DFT results

Task: estimate the GGA-PBEsol result for the Pt cluster of 6 atoms on β-Si₃N₄(10-10) carrying 4.5 NH₂/nm² and 4.5 NH/nm² (unreacted with the surface) (remark: the same calculation in r2SCAN+rVV10 missed its lab check; an atom lies within the surface; a lower flat form between the capping groups may have been missed; rests on an intact structure that is metastable against reacting with the surface; the flat form isn't level).
Answer: energy of the heaped or upright form less the flat-lying form 0.22 eV

Q: What does r2SCAN+rVV10 give for a 5-atom Au nanocluster on the (101) face of α-cristobalite SiO₂ carrying 2.4 Me3SiO groups/nm² and 2.4 OH groups/nm² (unreacted with the surface) (remark: this method missed its lab check; may include a change of the surface itself; an atom lies within the surface; the flat form isn't level)?
A: The energy of the heaped or upright form less the flat-lying form is 0.02 eV.